When a Zn atom (bonded to 4 O; 3.32 Å from the defect) at an O vacancy (charge +2; the missing O was bonded to 1 In and 3 Zn; nearest metals Zn at 2.0 Å, In at 2.2 Å, Zn at 2.4 Å, Zn at 2.7 Å and Zn at 3.3 Å) in non-crystalline InGaZnO$_4$ is calculated with r2SCAN (remark: not checked against measurements; a learned potential made the glass; includes a lasting rearrangement of the glass; without the cell's charged background, about 0.2 eV higher per unit of positive charge; with the core hole its sign may differ), the Zn 1s binding energy shift in the initial-state approximation, relative to the Zn mean in the pristine film is 0.08 eV and the initial-state ΔBE(Zn 1s) vs. the same atom without the defect is 0.06 eV.
When a Zn atom (bonded to 4 O; 3.43 Å from the defect) at an O vacancy holding two H (charge +2; as one H on metal and a hydroxyl; the missing O was bonded to 1 Ga and 2 Zn; nearest metals Ga at 1.8 Å, Zn at 1.9 Å, Zn at 2.9 Å, Ga at 3.3 Å and Zn at 3.4 Å) in amorphous In-Ga-Zn oxide (In:Ga:Zn = 1:1:4) is calculated with r2SCAN (remark: not checked against measurements; a learned potential made the glass; without the cell's charged background, about 0.2 eV higher per unit of positive charge; with the core hole its sign may differ), the Zn 1s binding energy shift in the initial-state approximation, relative to the Zn mean in the pristine film is 0.51 eV and the initial-state ΔBE(Zn 1s) vs. the same atom without the defect is -0.01 eV.
We ran r2SCAN on a Zn atom (bonded to 4 O; to 5 O without the defect; 3.99 Å from the defect) at an O vacancy holding one H (charge -1; as H on metal; the missing O was bonded to 2 In and 2 Zn; nearest metals Zn at 1.6 Å, In at 1.9 Å, Zn at 2.3 Å, In at 2.8 Å and Zn at 3.5 Å) in In-Ga-Zn oxide (amorphous, 1:1:2 metal atomic ratio) (remark: not checked against measurements; a learned potential made the glass; metals trap two of the electrons, and in HSE06 such forms are almost never as stable as charge +1; without the cell's charged background, about 0.2 eV higher per unit of positive charge; with the core hole its sign may differ) and found that its Zn 1s binding energy shift in the initial-state approximation, relative to the Zn mean in the pristine film is 0.17 eV and its initial-state ΔBE(Zn 1s) vs. the same atom without the defect is 0.18 eV.
We ran r2SCAN on a Zn atom (neighbours O at 1.87, 2.06, 2.20 and 2.20 Å; H at 1.90 Å; nearest metal Ga at 2.85 Å; 1.9 Å from the defect) at an O vacancy holding two H (charge 0; as two H on metals; the missing O was bonded to 2 In and 2 Zn; nearest metals Zn at 2.0 Å, In at 2.1 Å, In at 2.2 Å, Zn at 2.5 Å and Zn at 3.4 Å) in In-Ga-Zn oxide (amorphous, 2:1:1 metal atomic ratio) (remark: not checked against measurements; a learned potential made the glass; with the core hole its sign may differ) and found that its Zn 1s binding energy shift in the initial-state approximation, relative to the Zn mean in the pristine film is 0.72 eV and its initial-state ΔBE(Zn 1s) vs. the same atom without the defect is 0.82 eV.
We ran r2SCAN on a Zn atom (neighbours O at 2.04, 2.04, 2.07 and 2.08 Å; H at 1.68 Å; nearest metal Zn at 2.72 Å; 1.68 Å from the defect) at interstitial H (charge -1; as H on metal; nearest metals Zn at 1.7 Å, Zn at 1.7 Å, Zn at 2.6 Å, In at 3.0 Å and Zn at 3.1 Å) in amorphous oxide of In and Zn in the atomic ratio 1:3 (remark: not checked against measurements; a learned potential made the glass; usually not the lowest form at this charge; includes a lasting rearrangement of the glass; without the cell's charged background, about 0.2 eV higher per unit of positive charge; with the core hole its sign may differ) and found that its Zn 1s binding energy shift in the initial-state approximation, relative to the Zn mean in the pristine film is 0.15 eV and its initial-state ΔBE(Zn 1s) vs. the same atom without the defect is 0.64 eV.